First-principles data

Na₂AuSb₂ (space group C2/m, no. 12); r²SCAN+rVV10; density: 6.27 g/cm³; energy above competing phases: 18 meV/atom; cohesive energy: 2.73 eV/atom; states at Fermi level: 0.30 per eV per atom
ErCu2ScTe4 (space group P3m1); r²SCAN+rVV10 (remark: 4f moments left out); net magnetic moment: 0.00 μB/atom
Zn₁₆Si₆BPO₄₀ (space group Cm, no. 8), treated as non-magnetic; r2SCAN meta-GGA; formation energy: -1.81 eV/atom
AgCuHgSiS₄ (space group I4̄, no. 82); r²SCAN+rVV10; density: 5.38 g/cm³; energy above competing phases: 6 meV/atom; cohesive energy: 3.60 eV/atom
Fe₂Pt (space group I4₁/amd, no. 141); r2SCAN meta-GGA; elongation of the equilibrium shape: 1; flatness of the equilibrium shape: 1.06; mean surface energy of the equilibrium shape: 2.06 J/m²; formation energy of a 5 nm particle: -0.003 eV per atom; sphericity of the equilibrium shape: 0.96
Cu₂B₂SeS₃ (space group C2, no. 5); HSE06 hybrid DFT; computed band gap: 2.54 eV
CaSbO3 (space group R3); r2SCAN meta-GGA; density: 4.85 g/cm³; energy above competing phases: 143 meV/atom; cohesive energy: 4.83 eV/atom
CsLu₂CuSe₄ (space group Cmcm, no. 63); HSE06 hybrid DFT; computed band gap: 1.88 eV